First-principles data

With HSE06 on r2SCAN geometries, we obtain for an O atom (neighbours Ga at 1.91 Å (which has 4 O), Zn at 2.02 Å (4 O), In at 2.18 Å (4 O), In at 2.21 Å (5 O); 3.13 Å from the defect) at an O vacancy with one H 3.1 Å away (charge 0; as H on metal; the missing O was bonded to 1 In, 1 Ga and 1 Zn; the metals nearest to the vacant site are In at 1.7 Å, Zn at 2.2 Å, Zn at 3.2 Å, In at 3.4 Å and Ga at 3.4 Å) in low-density amorphous InGaZnO4 (4.75 g/cm³) (remark: a learned potential made the glass; this form is never the stable one in HSE06) a s-channel spin population in the atom's projector augmented-wave sphere of 0.007 electrons and a np↑ − np↓ within the atomic PAW sphere of 0.054 electrons.
Calculations on a Ga atom (neighbours O at 1.78, 1.86, 1.89 and 1.95 Å; nearest metal Zn at 3.11 Å; 4.55 Å from the defect) at an O vacancy (charge +1; the missing O was bonded to 3 Ga; nearest metals Ga at 1.5 Å, Ga at 1.7 Å, Ga at 3.0 Å, Ga at 3.2 Å and Ga at 3.6 Å) in a-GaZnO (Ga:Zn = 5:1) with HSE06 on r2SCAN geometries (remark: a learned potential made the glass; this form is never the stable one in HSE06) yield a s-channel spin population in the atom's projector augmented-wave sphere of 0.001 electrons, a np↑ − np↓ within the atomic PAW sphere of 0.002 electrons and a d-orbital spin population in the atom's PAW sphere of 0.001 electrons.
Calculations on a Zn atom (neighbours O at 1.85, 1.93, 1.95 and 2.00 Å; nearest metal Zn at 2.82 Å; 5.89 Å from the defect) at an O vacancy holding one H (charge 0; as H on metal; the missing O was bonded to 1 Ga and 3 Zn; nearest metals Zn at 1.5 Å, Ga at 2.0 Å, Zn at 2.5 Å, Ga at 3.1 Å and Zn at 3.1 Å) in a-InGaZnO (In:Ga:Zn = 1:3:6) with HSE06 on r2SCAN geometries (remark: a learned potential made the glass; this form is never the stable one in HSE06) yield a s-channel spin population in the atom's projector augmented-wave sphere of 0.002 electrons, a np↑ − np↓ within the atomic PAW sphere of 0.003 electrons and a d-orbital spin population in the atom's PAW sphere of 0.001 electrons.